Calculated properties

| formula | case | functional | remark | adsorption energy, defined as E(adsorbate/surface) − E(surface) − E(free adsorbate) [eV] |
|---|---|---|---|---|
| HNEt2 adsorbed on bare cubic TaN(100), distorted | coverage 0.65 per nm², intact | r2SCAN+rVV10 | this method missed its lab check; the thin slab distorts; the surface is metastable, as it has a lower form | -1.60 |
| RuO4 on fluorinated monoclinic HfO2(-111) with 18.3 F/nm² | coverage 0.76 per nm², intact | ωB97M-V//r2SCAN+rVV10 | not checked against measurements; the surface is metastable, as it has a lower form; a bond of the surface opens | -0.68 |
| WF6-adsorbed hydroxylated wurtzite ZnO(0001) slab with 5.6 bridging OH/nm² | coverage 0.92 per nm², intact | RPBE-D3//r2SCAN+rVV10 | not checked against measurements; the slab has an unscreened polarization field; a bond of the surface opens | -2.56 |
| H2O2 adsorbate on Si(111) with a complete Si–H termination layer | coverage 0.87 per nm², intact | rev-vdW-DF2//r2SCAN+rVV10 | not checked against measurements; at best metastable, as a reacted form is lower in r2SCAN+rVV10 | -0.17 |